Calculated properties

* ThIr3 in R-3m, (01-15) surface: r2SCAN E_vac − E_F 3.95 eV
* Pd5Sn in Cmme, (110) surface: RPBE E_vac − E_F 4.73 eV
* PdInSb (112) surface in P42/mmc, #131: r2SCAN E_vac − E_F 4.47 eV
* Li4CuAgGe2 (101) surface in I-42d, #122: r2SCAN+rVV10 E_vac − E_F 3.60 eV
* Zr4TaAl3 (111) surface in I4/mcm, #140: PBEsol E_vac − E_F 4.01 eV
* Ca3PdN (001) surface in Pnma, #62: r2SCAN E_vac − E_F 2.59 eV
* RuIr3O8 in Immm, (013) surface: r2SCAN E_vac − E_F 5.69 eV
* Rh2NbIn (211) surface in Fm-3m, #225: r2SCAN+rVV10 E_vac − E_F 4.23 eV
* Hf3V2Ge3 (10-10) surface in P63/mcm, #193: r2SCAN E_vac − E_F 4.84 eV
* Ta2W5 (10-17) surface in R-3m, #166: r2SCAN E_vac − E_F 4.82 eV
* antiperovskite La3InO in Pm-3m, (111) surface: r2SCAN+rVV10 E_vac − E_F 3.26 eV
* Nb5N6 (11-22) surface in P63/mcm, #193: r2SCAN E_vac − E_F 4.03 eV
* NbPdB in Pnma, (101) surface: r2SCAN E_vac − E_F 4.62 eV
* Co6Al19 (20-1) surface in C2/m, #12, treated as non-magnetic: r2SCAN E_vac − E_F 4.03 eV
* Y2In3 (301) surface in P4/mbm, #127: r2SCAN E_vac − E_F 3.85 eV
* Nb5Si3B (21-30) surface in P63/mcm, #193: r2SCAN E_vac − E_F 4.53 eV
* Zr6Ni2N (001) surface in C2/m, #12, treated as non-magnetic: r2SCAN E_vac − E_F 3.11 eV
* Cu3In in Pmmn, (100) surface: r2SCAN E_vac − E_F 4.64 eV
* Ti3NbAl2 (11-20) surface in P-3m1, #164: r2SCAN E_vac − E_F 4.50 eV
* LaRh3Ga2 (21-31) surface in P6/mmm, #191: r2SCAN E_vac − E_F 4.01 eV
* Y4InTe3 (201) surface in Cmmm, #65: r2SCAN+rVV10 E_vac − E_F 3.45 eV
* ThNb2N4 in Cmcm, (110) surface: r2SCAN E_vac − E_F 3.17 eV
* WCr2 in I4/mmm, (103) surface, no spin: r2SCAN E_vac − E_F 4.86 eV
* Sr3Nb2O7 (111) surface in Cmcm, #63: r2SCAN E_vac − E_F 2.07 eV
* Fe7Ni5 (041) surface in Cmmm, #65: r2SCAN E_vac − E_F 4.59 eV
* LiMgPtAl (110) surface in F-43m, #216: PBEsol E_vac − E_F 4.12 eV
* CePt2Be2N in I4/mmm, (101) surface: PBEsol E_vac − E_F 3.37 eV
* Fe2AlB2 (061) surface in Cmmm, #65: r2SCAN E_vac − E_F 4.58 eV
* Ni2Sn (10-12) surface in P63/mmc, #194, treated as non-magnetic: r2SCAN E_vac − E_F 4.42 eV
* Sc5Cu2 (201) surface in C2/c, #15: r2SCAN E_vac − E_F 3.40 eV
* Cu4Ag in I4/m, (100) surface: r2SCAN E_vac − E_F 4.35 eV
* Y3InN (211) surface in Pm-3m, #221: r2SCAN E_vac − E_F 2.86 eV